{"formula": "reaction Sc(MeCp)* → Sc(cyclo[C(CH2)CHCHCHCH])* + H* on Al/Sc-terminated Al3Sc(111)", "xc": "RPBE//rev-vdW-DF2", "remark": "the barrier may be too low, as DFT didn't follow the whole path", "intrinsic activation energy of the surface step, from the adsorbed reactant [eV]": 1.14}
{"formula": "dissociation of adsorbed NO into adsorbed N and O on Ni(111)", "xc": "r2SCAN+rVV10//rev-vdW-DF2", "remark": "the same calculation in rev-vdW-DF2 missed its lab check", "intrinsic activation energy of the surface step, from the adsorbed reactant [eV]": 1.22}
{"formula": "CH2CH_ads → CH2C_ads + H_ads on silicon-terminated NbSi2(10-12)", "xc": "rev-vdW-DF2", "remark": "this method missed its lab check; the barrier may be far too high, as the path may not begin at the reactant's lowest pose", "intrinsic activation energy of the surface step, from the adsorbed reactant [eV]": 0.75}
{"formula": "reaction Ti(CH3CH(CH3)O)2(NH3)* → Ti(CH3CH(CH3)O)2(NH2)* + H* on N/Ti-terminated TiN(100)", "xc": "RPBE//rev-vdW-DF2", "remark": "the barrier may be too low, as DFT didn't follow the whole path", "intrinsic activation energy of the surface step, from the adsorbed reactant [eV]": 0.57}
{"formula": "the reaction BHI* → BH* + I* on Mo(321)", "xc": "r2SCAN+rVV10//rev-vdW-DF2", "remark": "the same calculation in rev-vdW-DF2 missed its lab check", "intrinsic activation energy of the surface step, from the adsorbed reactant [eV]": 0.02}
{"formula": "bond scission of adsorbed CF2O that gives CF2* and O* on rhodium (111)", "xc": "rev-vdW-DF2", "remark": "this method missed its lab check", "intrinsic activation energy of the surface step, from the adsorbed reactant [eV]": 0.96, "apparent activation energy relative to the gas-phase reactant [eV]": 0.38}
{"formula": "the reaction N(CH3)2* → CH3NCH2* + H* on Si-terminated TiSi(210) (axes b < c < a)", "xc": "RPBE//rev-vdW-DF2", "intrinsic activation energy of the surface step, from the adsorbed reactant [eV]": 1.08}
{"formula": "SiH3Cl_ads → SiH3_ads + Cl_ads on silicon-terminated NiSi2(111)", "xc": "rev-vdW-DF2", "remark": "this method missed its lab check", "intrinsic activation energy of the surface step, from the adsorbed reactant [eV]": 0.55, "apparent activation energy relative to the gas-phase reactant [eV]": 0.26}
{"formula": "CH2OH_ads → HCHO_ads + H_ads on silicon-terminated CoSi2(111)", "xc": "RPBE//rev-vdW-DF2", "intrinsic activation energy of the surface step, from the adsorbed reactant [eV]": 0.96}
{"formula": "bond scission of adsorbed Ru(CH2CHCHCH2)(CO)3 that gives Ru(CH2CHCHCH)(CO)3* and H* on ruthenium (0001)", "xc": "RPBE//rev-vdW-DF2", "intrinsic activation energy of the surface step, from the adsorbed reactant [eV]": 0.33, "apparent activation energy relative to the gas-phase reactant [eV]": -1.28}
{"formula": "reaction Si(CH3)2(N(C(CH3)(NCH3))(CH3))* → Me-amd* + Si(CH3)2* on Ir(111)", "case": "Me-amd: N,N'-dimethylacetamidinate", "xc": "RPBE//rev-vdW-DF2", "intrinsic activation energy of the surface step, from the adsorbed reactant [eV]": 0.31}
{"formula": "cleavage of iodine from surface-bound SiI3, with SiI2 and I both staying adsorbed, on C54-TiSi2(111) terminated by silicon", "xc": "r2SCAN+rVV10//rev-vdW-DF2", "remark": "the same calculation in rev-vdW-DF2 missed its lab check", "intrinsic activation energy of the surface step, from the adsorbed reactant [eV]": 0.07}